Computed values

amorphous Si3N4 surface carrying 4.3 × 10¹⁴ NH2/cm² and 4.3 × 10¹⁴ NH/cm², band of the antisymmetric N-H stretch of hydrogen-bonded NH2 bonded to Si (one mode per cell) at the reacting site after the step N-H* + HfCl4 → N-HfCl3* + HCl, 1.2 nm² cell
functional: DFT-PBEsol
remark: not checked against measurements; one small patch, and a learned potential made the glass; the product may have lower forms
infrared intensity (per cell, field normal to the surface): 6.2 km/mol